AgP2BiSe6 in R-3, 2D slab, number of layers: 1; PBE+D3(BJ) (remark: doubtful); conduction band minimum below the vacuum level 4.16 eV
SnSi2CGe2(11-20) surface in P3m1, 3.8 Å thick layer; DFT-LDA; surface formation energy 1.03 J/m^2
MoGeSi in I4mm, (110) surface, 11.5 Å film; rSCAN (remark: doubtful: it includes the strain energy of another functional's geometry); surface formation energy 2.03 J/m^2
ScMo2Ga4 in I4/mmm, (101) surface, 8.2 Å film; MACE-MPA-0 (machine-learned potential); surface formation energy 1.40 J/m^2
ZrHfSe2Te2 in Pm, 2D slab, layer count 2; GGA-PBE (remark: doubtful); E_vac − EF 4.76 eV
Sn2GeSeTe2(11-20) surface in P3m1, 8.7 Å thick layer; HSE; conduction band minimum below the vacuum level 3.91 eV
Co3Nb2Ta in P4/mmm; r2SCAN+rVV10; electronic density of states near the Fermi level (within about 0.4 eV) 0.466 states/eV per atom; near-EF spin polarization 39.93 %; max. atomic spin moment ms 1.713 μB
Sb2Te3 in R-3m, sheet, 2 layers; PBE+D3(BJ); conduction band minimum below the vacuum level 4.26 eV
NiPd(11-20) surface in P-6m2, 8.1 Å thick layer; MEAM (force field); surface formation energy 1.56 J/m^2
NbTa3O10 in Pm; revPBE (remark: doubtful: it includes the strain energy of another functional's geometry); formation energy -2.65 eV/atom
SnSi2 in Imma, (110) surface, 9.7 Å film, hydrogen-capped; GGA-PBE; conduction band minimum below the vacuum level 3.63 eV
W6Mo in C2/m, (110) surface, 13.0 Å film; GGA-PBE (remark: doubtful: it includes the strain energy of another functional's geometry); surface formation energy 3.54 J/m^2